Calculated properties

| Crystal | Symmetry | Theory | R2SCAN gap without the coupling [eV] |
|---|---|---|---|
| cubic NbIrCuAl | F-43m | r2SCAN meta-GGA | 0.09 |
| tetragonal AgIn<sub>5</sub>Te<sub>4</sub>Se<sub>4</sub> | P-42m | r2SCAN meta-GGA | 0.36 |